First-principles data

Within ωB97M-V//ωB97X-D3(BJ), the gas-phase abstraction MoH2(EtCp)2 + H → MoH2(cyclo[C(CHCH3)CHCHCHCH])(EtCp) + H2 (remark: this method missed its lab check on activation energies) is found to have an enthalpy barrier at 298 K with respect to the free reactants on the doublet potential energy surface of 24.8 kJ/mol.